DFT results

| Formula | Space group | Method | Result |
|---|---|---|---|
| C14H11CrNO2 | P-1 | r2SCAN+rVV10 | principal EFG component Vzz at the N site -5.88 ×10²¹ V/m²; electric field gradient asymmetry η at the nitrogen nucleus 0.16; absolute value of the nuclear quadrupole coupling constant of nitrogen 2.91 MHz; highest-frequency N NQR line 2.30 MHz; principal EFG component Vzz at the Cr site 5.57 ×10²¹ V/m²; electric field gradient asymmetry η at the chromium nucleus 0.26 |
| BaSO₃ (barium sulfite) | P2₁/m | DFT-r2SCAN | CBM effective mass 1.00 m0 |
| Ta₅Mn₄Co | P4/mmm | DFT-r2SCAN | Co spin moment magnitude (with SOC) 1.62 Bohr magnetons |
| MgPdCuIn | F4̄3m | DFT-r2SCAN | N(EF) 0.29 per eV per atom |